Simulation summary

P63/mcm Mn5Ge3(10-10) on Pnma Ni2Si(001) was studied in r2SCAN+rVV10, where its work of separation equals 3.05 J m-2, its shortest film–substrate distance equals 2.33 Å and its work function of the film minus that of the substrate equals 0.0988 eV.
Within r2SCAN+rVV10, cubic praseodymium nitride (100)/hexagonal aluminum nitride (10-10), fit 2 is found to have a work of separation of 1.52 J m-2, a shortest film–substrate distance of 1.95 Å and an interface dipole (ID) of -1.87 eV.
R-3m RbDyS2(10-11) on P-3m1 CaCd2As2(0001), fit 2 was studied in r2SCAN+rVV10, where its work of separation equals 0.457 J m-2, its shortest film–substrate distance equals 2.64 Å and its interface dipole (ID) equals -1.98 eV.
tetragonal zirconium dihydride (101)/hexagonal ruthenium (10-10) was studied in r2SCAN+rVV10, where its work of separation equals 3.83 J m-2, its shortest film–substrate distance equals 1.77 Å and its work function of the film minus that of the substrate equals -1.08 eV.
Within r2SCAN+rVV10, cubic silver hexafluoroantimonate (110)/half-Heusler yttrium platinum antimonide (110) is found to have a work of separation of 2.11 J m-2, a shortest film–substrate distance of 2.14 Å and an interface dipole (ID) of 2.46 eV.
Within r2SCAN+rVV10, orthorhombic Pd7Se4 (010)/monoclinic strontium metasilicate (100), fit 2 (remark: this method failed a lab check: work of separation) is found to have a work of separation of 0.941 J m-2.
Pmc21 ScAlN2(100) [wurtzite (11-20)] on Fd-3m Mg2GeO4(111) was studied in r2SCAN+rVV10, where its work of separation equals 3.12 J m-2, its shortest film–substrate distance equals 1.72 Å and its interface dipole (ID) equals -1.45 eV.
the titanium dioxide (001) (anatase structure)/cobalt (0001) interface was studied in r2SCAN+rVV10 (remark: this method failed a lab check: a work of adhesion's change between two substrates), where its work of separation equals 1.46 J m-2, its adhesion work (no more than twice the surface energy of the metal) equals 1.46 J m-2 and its Young's contact angle equals 115 °.
Within r2SCAN+rVV10, cubic gallium antimonide (100)/tetragonal Cu2CdSiTe4 (001) is found to have a work of separation of 1.05 J m-2, a shortest film–substrate distance of 2.51 Å and an interface dipole (ID) of 0.626 eV.
rhombohedral Bi3Se4 (0001)/monoclinic barium dititanate (001) was studied in r2SCAN+rVV10 (remark: this method failed a lab check: work of separation), where its work of separation equals 0.245 J m-2.
P63/mmc Mg(0001) on Pm-3m ZrRh3(111) was studied in r2SCAN+rVV10, where its work of separation equals 2.96 J m-2, its shortest film–substrate distance equals 2.51 Å and its work function of the film minus that of the substrate equals -0.629 eV.
Within r2SCAN+rVV10, hexagonal Pd2Ge (11-21)/hexagonal Pt2Ge (11-21) is found to have a work of separation of 3.04 J m-2, a shortest film–substrate distance of 2.40 Å and a work function of the film minus that of the substrate of -0.309 eV.